DFT results

| crystal | system | functional | remark | result |
|---|---|---|---|---|
| Cl substituting for Co at the coincidence interface of Si-terminated CoSi2(111) with N-terminated WC-type TaN(0001) | substituting for Co 1.5 Å from the interface plane, one solute atom per 0.86 nm², matched at 7:12 surface cells, rotated by 10.9°, TaN strained by -2.2% and -2.2% | r2SCAN | not checked against measurements; an idealized interface, with no sites tried inside the TaN; a lower structure may exist; the clean interface may be only metastable | segregation energy from substitutional solution in the CoSi2 bulk (negative when the solute is bound) -1.21 eV |
| Al substituting for Si at the Σ9 (221)[1-10] symmetric tilt grain boundary in fluorite CoSi2 | replacing Si at the most compressed boundary site, coverage of one solute atom per 1.27 nm² | r2SCAN | not checked against measurements | segregation energy from substitutional solution in the CoSi2 bulk (negative when the solute is bound) 0.36 eV |
| Cl substituting for Si at the coincidence interface of Si-terminated CoSi2(111) with N-terminated wurtzite AlN(000-1) | substituting for Si 1.0 Å from the interface plane, one solute atom per 1.10 nm², matched at 9:13 surface cells, rotated by 13.9°, AlN strained by 0.7% and 0.7% | r2SCAN | not checked against measurements; an idealized interface, with no sites tried inside the AlN; may not be fully relaxed | segregation energy from substitutional solution in the CoSi2 bulk (negative when the solute is bound) -1.33 eV |
| As substituting for Si at the coincidence interface of Si-terminated CoSi2(111) with Ti(0001) | one solute atom per 0.86 nm², matched at 7:12 surface cells, rotated by 10.9°, Ti strained by -2.2% and -2.2% | PBEsol | not checked against measurements; an idealized interface, with no sites tried inside the Ti; the partner has distorted; the interface was relaxed in a higher electronic state | solute segregation energy to the energetically preferred site from a substitutional site in bulk CoSi2 (negative if bound) -0.71 eV |
| Al incorporated on the Si sublattice where Si-terminated CoSi2(111) meets β-Si3N4(0001) in a coincidence lattice | solute replacing Si, d = 2.3 Å from the interface plane, solute density 1/0.49 nm⁻², coincidence cell 4:1, twist 0°, ε(Si3N4) = -1.2%, -1.2% | r2SCAN | not checked against measurements; an idealized interface, with no sites tried inside the Si3N4 | segregation energy from substitutional solution in the CoSi2 bulk (negative when the solute is bound) -0.09 eV |
| P substituting for Si at the coincidence interface of Si-terminated CoSi2(111) with two sheets of graphene | substituting on the most compressed Si site, one solute atom per 1.10 nm², matched at 3:7 surface cells, rotated by 10.9°, graphene strained by 0.1% and 0.1% | r2SCAN+rVV10 | not checked against measurements; an idealized interface, with no sites tried inside the graphene | segregation energy from substitutional solution in the CoSi2 bulk (negative when the solute is bound) -0.05 eV |
| S substituting for Si at the coincidence interface of Si-terminated CoSi2(111) with bcc Ta(110) | solute coverage 1 atom per 1.22 nm², 5:8 coincidence cell, 24.7° rotation, Ta strained 0.5% and -1.5% | r2SCAN | not checked against measurements; an idealized interface, with no sites tried inside the Ta | solute segregation energy to the energetically preferred site from a substitutional site in bulk CoSi2 (negative if bound) -0.95 eV |
| S substituting for Co at the coincidence interface of Si-terminated CoSi2(111) with Si-terminated 3C-SiC(111) | one impurity atom per 1.10 nm², near-coincidence match of 9:13 surface cells, in-plane rotation 13.9°, misfit accommodated by straining SiC 1.5% and 1.5% | r2SCAN | not checked against measurements; an idealized interface, with no sites tried inside the SiC | solute segregation energy to the energetically preferred site from a substitutional site in bulk CoSi2 (negative if bound) -0.52 eV |
| Sb incorporated on the Si sublattice where Si-terminated CoSi2(111) meets Ru(0001) in a coincidence lattice | substituting on the most compressed Si site, one solute atom per 0.86 nm², matched at 7:13 surface cells, rotated by 5.2°, Ru strained by 2% and 2% | r2SCAN | not checked against measurements; an idealized interface, with no sites tried inside the Ru | segregation energy from substitutional solution in the CoSi2 bulk (negative when the solute is bound) 0.48 eV |